DFT results

When a (10-10)-oriented β-CN2Sr surface (5.7 Å film) is calculated with r2SCAN, the γ_surf is 1.10 J m⁻².

We ran PBEsol on a (110)-oriented Hf2Ir3Mg surface (space group P4/mmm) (4.4 Å film) and found that its γ_surf is 1.89 J m⁻².

We ran r²SCAN+SOC on a (100)-oriented GaIn3N6Sc2 surface (space group C2/m) (9.6 Å film) (remark: doubtful: it includes the strain energy of another functional's geometry) and found that its γ_surf is 1.95 J m⁻².

We ran PET-OMAD-S (machine-learned potential) on the (010) surface of SnGe4C (space group Cm) (7.6 Å film) and found that its γ_surf is 0.83 J m⁻².

We ran HSE06 on the (010) surface of LiSrAs (space group Pnma) (6.7 Å film) and found that its γ_surf is 0.71 J m⁻².

We ran mBEEF on a (10-10)-oriented InLiSe2 surface (space group R-3m) (6.7 Å film) (remark: doubtful: it includes the strain energy of another functional's geometry) and found that its γ_surf is 0.28 J m⁻².

We ran HISS on the (100) surface of Nb2MnSi2 (space group P4/mbm) (12.6 Å film) (remark: not the ground state; doubtful: it includes the strain energy of another functional's geometry) and found that its γ_surf is 2.72 J m⁻².

We ran SevenNet-0 (machine-learned potential) on a (100)-oriented BaGeLi2O4 surface (space group I-42m) (5.4 Å film) and found that its γ_surf is 0.69 J m⁻².

When a (010)-oriented Sn5SrTe6 surface (space group C2/m) (13.5 Å film) is calculated with HISS (remark: doubtful: it includes the strain energy of another functional's geometry), the γ_surf is 0.25 J m⁻².

We ran OFR2 on a (100)-oriented Al4IrNi2Pt surface (space group I4mm) (8.1 Å film) (remark: doubtful: it includes the strain energy of another functional's geometry) and found that its γ_surf is 1.65 J m⁻².

We ran PBEsol on a (101)-oriented Co2Se2Tl surface (space group I4/mmm) (7.3 Å film) and found that its γ_surf is 0.50 J m⁻².

When a (110)-oriented Mo3TaTi surface (space group Fmm2) (10.4 Å film) is calculated with PBEsol, the γ_surf is 3.04 J m⁻².

We ran LDA on a (001)-oriented monoclinic NaS2Sb surface (space group C2/c) (5.7 Å film) (remark: doubtful: it includes the strain energy of another functional's geometry) and found that its γ_surf is 0.29 J m⁻².

When a (11-20)-oriented LiSe2Tb surface (space group R-3m) (8.1 Å film) is calculated with PBEsol, the γ_surf is 0.79 J m⁻².

When a (11-20)-oriented Au3Rh2Zn4 surface (space group P-3m1) (8.6 Å film) is calculated with r2SCAN, the γ_surf is 1.35 J m⁻².

When the (11-20) surface of K4BeP2 (space group R-3m) (5.5 Å film) is calculated with r²SCAN+D3(BJ)-ATM, the γ_surf is 0.34 J m⁻².

When the (10-10) surface of LaIr2PdAl4 (space group R-3m) (6.1 Å film) is calculated with HISS (remark: doubtful: it includes the strain energy of another functional's geometry), the γ_surf is 1.72 J m⁻².

We ran HSE06 on the (100) surface of CoI2O6 (space group P21) (10.8 Å film) and found that its γ_surf is 0.50 J m⁻².

We ran PBEsol on a (10-10)-oriented Ga3Ge2Mg3Pt surface (space group P-62m) (5.8 Å film) and found that its γ_surf is 0.94 J m⁻².

We ran PBEsol on a (110)-oriented Pt4Ta3 surface (space group I4/mmm) (7.1 Å film) and found that its γ_surf is 2.10 J m⁻².

When a (100)-oriented Ag2BaInMg surface (space group I-4m2) (9.0 Å film) is calculated with LDA (remark: doubtful: it includes the strain energy of another functional's geometry), the γ_surf is 0.79 J m⁻².

When the (001) surface of HfCrAl4 (space group Pmma) (6.6 Å film) is calculated with PBEsol, the γ_surf is 1.36 J m⁻².

We ran HSE06 on a (100)-oriented HfN5Nb4 surface (space group I4/m) (10.5 Å film) (remark: doubtful: it includes the strain energy of another functional's geometry) and found that its γ_surf is 1.84 J m⁻².

We ran PBEsol on a (001)-oriented B4Ir4La surface (space group P42/n) (7.9 Å film) and found that its γ_surf is 2.29 J m⁻².